Simulation summary

Within PBEsol ΔSCF on r²SCAN+rVV10 geometries, an N atom (bonded to 2 C and Sn, and to Si of the surface) of intact adsorbed Sn(NMe2)4 on low-cristobalite SiO₂(101) with surface fluorine at an areal density of 4.9 nm⁻² (at a coverage of 0.61/nm²) (remark: not checked against measurements) is found to have a N 1s core-electron binding energy shift (ΔCEBE) relative to N attached to 2 C and one Sn in gaseous Sn(N(CH3)2)4 of 1.92 eV.
Within PBEsol on HSE06 geometries, N-site As adjacent to Ga-site B in wurtzite gallium(III) nitride [P6₃mc, No. 186] (charge +1, spin 1/2, about Cs symmetry, nucleus: Ga with 4 N at 1.93 to 2.01 Å, 4.77 Å from the atom with the most spin, mean of 2 alike) is found to have a ⁶⁹Ga quadrupolar coupling constant C_Q of 16.9 MHz and a site spin magnetisation (Voronoi-cell integration) of 0.011 electrons.
Within TASK, C on Si's site near the interface of Al2O3 on 4H-SiC(0001) (1.0 Å into the 4H-SiC from interface 1, the Si face, (0001), of 4H-SiC against Al2O3, at a site bonded to 3 C + 1 O) (remark: one site in one model; includes a wider rearrangement of the stack; not converged with the cell's size; an unsure charge correction; the same calculation in HSE06 missed its lab check) is found to have a thermodynamic transition level ε(0/-2) relative to the 4H-SiC valence band maximum of 2.24 eV.
oxygen vacancy with incorporated nitrogen near the interface between amorphous SiO₂ and the amorphous InGaZnO₄ beneath it (3.1 Å into the a-InGaZnO₄ from interface 2) was studied in DFT (r2SCAN) (remark: one site in one model; a metastable level in HSE06; the glass itself may hold the carrier; includes a wider rearrangement of the stack; the same calculation in HSE06 missed its lab check), where its Fermi level above the amorphous InGaZnO₄ VBM at which charge states +3 and +2 have equal formation energy equals 0.63 eV.
Ga interstitial in a-Al₃O₃N (lowest-energy site per supercell, averaged over supercells) was studied in HSE06 on r²SCAN geometries (remark: not checked against measurements; a learned potential made the glass; charge or spin leaves the guest in some cells; an electronic state is unsure), where its (+/0) donor level above the valence band equals 4.21 eV.
Within HSE06 on r²SCAN geometries, an O atom (bonded to 2 In and 2 Zn; 3.17 Å from the defect) at interstitial H (charge +1; as a hydroxyl; nearest metals In at 2.4 Å, Zn at 2.5 Å, Zn at 2.6 Å, In at 2.6 Å and In at 2.6 Å) in a-InGaZnO (In:Ga:Zn = 3:1:1) (remark: such values missed their lab check; a learned potential made the glass) is found to have a NQCC C_Q for ¹⁷O of 3.34 MHz.
Within DFT (r2SCAN), an O atom (bonded to 2 Ga and 2 Zn; 3.49 Å from the defect) at an O vacancy holding two H (charge +2; as one H on metal and a hydroxyl; the missing O was bonded to 2 Ga and 2 Zn; nearest metals Ga at 1.7 Å, Ga at 2.3 Å, Zn at 2.4 Å, Zn at 2.5 Å and Ga at 3.5 Å) in amorphous Ga-Zn oxide (Ga:Zn = 2:1) (remark: such values missed their lab check; a learned potential made the glass) is found to have a NQCC C_Q for ¹⁷O of 3.49 MHz and a η (EFG) of 0.11.
A surface Al atom (bonded to F and 3 N; 1.7 Å below the adsorbate-free surface's top heavy atom; one of 2 alike) beside reacted InMe3 (split into C2H6In (on Al and F) and CH3 (on Al)) on AlN(0001), with three F for every four top Al atoms (coverage 1.00 per nm²) was studied in PBEsol ΔSCF on r²SCAN+rVV10 geometries (remark: its lab check passed, but had no case like this; the slab has an unscreened polarization field; the slab's own field lowers the top's lines by roughly 0.55 eV against the substrate's; its calibration, in a metal, may not carry over; other products may be lower), where its E_B(Al 2p3/2) (adsorbate-free surface E_vac = 0, calibrated to one experimental line) equals 79.37 eV.